Calculated properties

1. amorphous SiO2 of ordinary density, built by bond switching, reaction Si-O + HBr → Si-Br + H-O of one molecule with one Si-O bond, at one 1.6 Å bond picked as typical, with the attacked Si bonded to 4 O, and the leaving O to 2 Si at an angle of 155° to the bond: transition-state theory on r2SCAN+rVV10 (remark: not checked against measurements; the glass is a bond-switching model; the attacked bond doesn't fully break; no tunnelling or back reaction) log10 of the pre-exponential factor in s⁻¹ at 900 °C, including the zero-point contribution 11.9
2. zinc-blende GaAs in F-43m, Si on Ga's site next to a vacancy of As, charge +1, spin 1/2, about Cs symmetry: hybrid DFT (HSE06) (remark: this charge is never the stable one) total net spin on arsenic atoms 0.33 electrons, total net spin on gallium atoms 0.24 electrons, total net spin on silicon atoms 0.43 electrons
3. indium gallium oxide (amorphous, 1 In per 1 Ga), O atom (bonded to 1 In and 2 Ga; 3.64 Å from the defect) at an O vacancy (charge +2; the missing O was bonded to 3 In and 1 Ga; nearest metals In at 2.0 Å, In at 2.1 Å, Ga at 2.3 Å, In at 2.5 Å and Ga at 3.3 Å): DFT (r2SCAN) (remark: such values missed their lab check; a learned potential made the glass) ¹⁷O quadrupole coupling constant (C_Q) 5.95 MHz, electric-field-gradient (EFG) asymmetry η 0.49
4. one Ga atom on substrate-free monolayer 1H-MoTe₂ with an isolated O_Te point defect in the top Te sublayer: RPBE on r2SCAN+rVV10 geometries (remark: not checked against measurements) top-to-bottom penetration barrier (Eb) from the as-landed adsorbed state 2.51 eV, activation energy for passing through the sheet from below, starting from the landing site 2.15 eV
5. amorphous HfO₂ with a surface OH density of 6.7 nm⁻², band of the O-H stretch of hydrogen-bonded OH bonded to two Hf (the lower in wavenumber of 2 such; one mode per cell) at the reacting site after the step O-HfCl3* + H2O → O-HfCl2(OH)* + HCl (earlier: HfCl4 binds at O-H and loses Cl as HCl), 1.2 nm² cell: r2SCAN+rVV10 (remark: one small patch, and a learned potential made the glass; the product may have lower forms) ⟨d⟩ of the stretching bonds 1.024 Å, Cartesian force constant of the bonded pair projected onto the bond axis 23.6 eV/Å², H-bond length d(H···O) 1.45 Å
6. barium titanium oxide in P4mm, No. 99, tetragonal perovskite structure, in tension along [111], other stresses relaxed: DFT (r2SCAN) (remark: in r2SCAN the structure is unstable, or nearly so, even before it's strained) separation of the titanium–oxygen neighbours most extended by the load at 0% applied tensile strain 1.993 Å, separation of the titanium–oxygen neighbours most extended by the load at 1% applied tensile strain 2.175 Å, separation of the titanium–oxygen neighbours most extended by the load at 1.38% applied tensile strain 2.186 Å, separation of the titanium–oxygen neighbours most extended by the load at 1.75% applied tensile strain 2.190 Å, separation of the titanium–oxygen neighbours most extended by the load at 2.5% applied tensile strain 2.205 Å, separation of the titanium–oxygen neighbours most extended by the load at 5% applied tensile strain 2.259 Å
7. the reaction HCl* → Cl* + H* on Si-terminated IrSi(011) (axes b < a < c) precovered with 8.9 Cl per nm², 1.57 nm² cell: harmonic transition-state theory on optB88-vdW//rev-vdW-DF2 (remark: the same calculation in rev-vdW-DF2 missed its lab check on clean surfaces' barriers; any barrier to entering the layer is left out) log₁₀ of the reaction probability per gas-surface collision at 300 °C, without blocking by the layer -3.2
8. ordered GeSe₀.₇₅S₀.₂₅ in P-1, No. 2, Br dopant on a Se site, an ordered alloy, on the 2i site with 3 Ge neighbours at a mean 2.56 Å: DD-RSH-CAM (remark: a charge may not be stable; this method missed its lab check) (1+/1-) transition level above the valence band 1.36 eV, (1+/1-) transition level below the conduction band 0.05 eV
9. amorphous oxide with a metal composition of In:Ga:Zn = 10:1:1, O atom (of a hydroxyl; neighbours Ga at 1.86 Å (which has 5 O), In at 2.24 Å (6 O); H at 0.996 Å; 1.0 Å from the defect) at interstitial H (charge +1; as a hydroxyl; nearest metals Ga at 2.4 Å, In at 2.6 Å, In at 2.8 Å, In at 2.9 Å and Zn at 3.2 Å): r2SCAN with half a core hole (remark: such values missed their lab check; a learned potential made the glass; includes a lasting rearrangement of the glass) shift in the O K-edge absorption threshold with respect to the same atom without the defect 2.52 eV, O K-edge NEXAFS centroid shift referenced to the same atom without the defect 1.45 eV
10. P_Si defect 2.1 Å beneath the Sc-terminated (010) surface of ScSi, axes c < a < b: BEEF-vdW on rescaled rev-vdW-DF2 geometries (remark: the same calculation in rev-vdW-DF2 missed its lab check on pure metals; run without spin, though it may be magnetic) substitutional incorporation energy (P source: gaseous PH₃ minus 3/2 H₂, Si sink: crystalline Si) -0.73 eV
11. Cu interstitial in a-TiN, relaxed from the largest voids, mean over sites: DFT (r2SCAN) (remark: this method missed its lab check; a learned potential made the glass; single hops understate the barrier to diffusion) minimum single-hop barrier 1.23 eV
12. the gas-phase ion-pair formation e⁻ + Ni(OH)(dmap) → Ni(dmap)⁺ + OH⁻ + e⁻, dmap: 1-dimethylamino-2-propoxo: PBE0-D3(BJ)//ωB97X-D3(BJ) (remark: not checked against measurements) reaction threshold energy from thermochemistry at 0 K 8.83 eV
13. loss of one H atom from adsorbed CH₂CCHC to the Rh(100) surface, leaving CHCCHC* and H*: optB88-vdW//rev-vdW-DF2 (remark: the same calculation in rev-vdW-DF2 missed its lab check) forward activation barrier from the adsorbed reactant 0.29 eV
14. Zn-substituted perovskite SrZrO₃ (1 Zn on Sr sites per 8 formula units), stress-free, space group Pm, pseudocubic axes a ≤ b ≤ c, single domain at 0 K and fixed strain: DFT-PBEsol (remark: not checked against measurements; the cell is polar, so this may be a frozen ferroelectric's response; its force constants are noisier than usual) a-axis polarisation induced by a field of 1 MV/cm in the more polarisable sense 2.85 μC cm⁻², capacitive energy density at an a-axis electric field of 1 MV/cm with the softer polarity 1.42 J/cm³
15. indium gallium oxide (amorphous, 1 In per 2 Ga), O atom (bonded to 3 Ga at 1.85 to 1.88 Å), defect-free, quenched sample 8: DFT (r2SCAN) (remark: such values missed their lab check; a learned potential made the glass) ¹⁷O quadrupole coupling constant (C_Q) 6.72 MHz, electric-field-gradient (EFG) asymmetry η 0.29
16. Si(111)-(2×2) adatom/rest-atom model + 5.9 HCl/nm² (adsorbed on the bare surface), reaction HCl(g) → HCl(surface, split or whole), 1.53 nm² cell: r2SCAN+rVV10 (remark: this method missed its lab check on metals; a rebuilt layer, which a real surface needn't reach) avg. reaction energy, zero to current coverage -2.33 eV, mean reaction energy between 3.9 nm⁻² and this coverage -1.49 eV
17. homogeneous gas-phase protolytic reaction between B(CH₃)₃ and CH₃OH producing B(CH₃)₂(OCH₃) and CH₄: PBE0-D3(BJ)//ωB97X-D3(BJ) molar reaction enthalpy ΔrH at T = 298 K -138.0 kJ mol⁻¹
18. amorphous oxide with a metal composition of In:Ga:Zn = 2:3:1, O atom (bonded to 1 Ga and 3 Zn; 3.07 Å from the defect) at interstitial H (charge -1; as H on metal; nearest metals Zn at 1.7 Å, Zn at 2.0 Å, In at 2.4 Å, In at 2.8 Å and Ga at 3.6 Å): DFT (r2SCAN) (remark: such values missed their lab check; a learned potential made the glass; usually not the lowest form at this charge; includes a lasting rearrangement of the glass) ¹⁷O quadrupole coupling constant (C_Q) -2.01 MHz, electric-field-gradient (EFG) asymmetry η 0.63
19. gaseous SiMe3(NiPr2), name: (diisopropylamino)trimethylsilane: G0W0@ωB97X-D3(BJ)//ωB97X-D3(BJ) vertical ionization energy from occupied level 7 (counted from the HOMO, degenerate levels as one) 12.8 eV, vertical ionization energy from occupied level 8 (counted from the HOMO, degenerate levels as one) 13.4 eV, vertical ionization energy from occupied level 9 (counted from the HOMO, degenerate levels as one) 13.6 eV, vertical ionization energy from occupied level 10 (counted from the HOMO, degenerate levels as one) 14.2 eV, vertical ionization energy from occupied level 11 (counted from the HOMO, degenerate levels as one) 14.4 eV, vertical ionization energy from occupied level 12 (counted from the HOMO, degenerate levels as one) 14.8 eV
20. reactant complex of the gas-phase oxidative addition Rh(EtCp) + HBr → RhH(EtCp)Br, triplet: ωB97M-V//ωB97X-D3(BJ) (remark: not checked against measurements) ΔH(298 K) relative to separated reactants -55.6 kJ mol⁻¹
21. zinc(II) selenide in F-43m, No. 216, Cu_Zn substitutional defect at a 30° Shockley partial with Se core, Burgers vector 1/6⟨112⟩, line along ⟨110⟩, glide plane (111), lowest core structure found, one defect per 16.0 Å of line: HSE06 on r2SCAN geometries (remark: the same calculation in r2SCAN missed its lab check in Si; the core shifts or is rebuilt, so it depends on the defects' spacing; includes the potential of a charged line, which depends on the cell) binding energy to the dislocation in charge state -1 (positive = attractive) -0.23 eV
22. near-interfacial nitrogen vacancy in the Al₂O₃/Al₀.₂₅Ga₀.₇₅N(0001) system, 0.9 Å into the Al0.25Ga0.75N from interface 2, the N face, (000-1), of Al0.25Ga0.75N against Al2O3, at a site bonded to 1 Al + 3 Ga: TASK (remark: one site in one model; the same calculation in HSE06 missed its lab check) thermodynamic charge transition level ε(+1/0) referenced to the Al₀.₂₅Ga₀.₇₅N valence band maximum 3.26 eV
23. Rh(C2H4)2 adsorbed on Al/Rh-terminated RhAl(110) precovered with 11.9 Al per nm², 1.01 nm² cell: optB88-vdW//rev-vdW-DF2 (remark: the same calculation in rev-vdW-DF2 missed its lab check on clean surfaces) formation energy E_f with respect to solid rhodium and gaseous CH₄ and H₂ 2.10 eV, shift in adsorption energy vs. the clean surface (positive if weaker) -1.02 eV
24. tantalum mononitride in Fm-3m, No. 225, brittle cleavage parallel to the (110) crystallographic plane, cut between atomic planes 1.55 Å apart, with Ta and N outermost on both sides: DFT (r2SCAN) (remark: in r2SCAN the structure is unstable, or nearly so, even before it's strained; r2SCAN probably overstates the clean faces' magnetism) unrelaxed E_sep (opening δ = 1.05 Å) 3.137 J m⁻², unrelaxed E_sep (opening δ = 1.4 Å) 3.731 J m⁻², unrelaxed E_sep (opening δ = 1.9 Å) 4.200 J m⁻², unrelaxed E_sep (opening δ = 2.6 Å) 4.600 J m⁻², unrelaxed E_sep (opening δ = 3.6 Å) 4.847 J m⁻², rigid separation energy in the large-separation limit 4.919 J m⁻²